crystal & system & theory & remark & result \\
\hline
reaction Rh(MeCp)* → Rh* + (MeCp)* on Rh(100) & - & r2SCAN+rVV10//rev-vdW-DF2 & the same calculation in rev-vdW-DF2 missed its lab check; a ligand is bound by another atom than usual; an adsorbate's ring lies on the surface, and has nearly left its metal & intrinsic activation energy of the surface step, from the adsorbed reactant 0.20 eV \\
the reaction HCOOH* → HCO* + OH* on Mo(110) precovered with 2.7 CH2CHCH2 per nm² & 1.12 nm² cell & r2SCAN+rVV10//rev-vdW-DF2 & the same calculation in rev-vdW-DF2 missed its lab check on clean surfaces' barriers & intrinsic activation energy of the surface step, from the adsorbed reactant 0.31 eV \\
elementary step H₂O* ⟶ OH* + H* on a Ru(101̄5) surface precovered with 4-isopropyltoluene at 0.6 nm⁻² & 1.69 nm² cell, cymene: p-cymene & optB88-vdW//rev-vdW-DF2 & the same calculation in rev-vdW-DF2 missed its lab check on clean surfaces' barriers; the search may have missed a lower arrangement of the layer & intrinsic activation energy of the surface step, from the adsorbed reactant 0.65 eV; reverse activation barrier from the separately adsorbed products 1.52 eV \\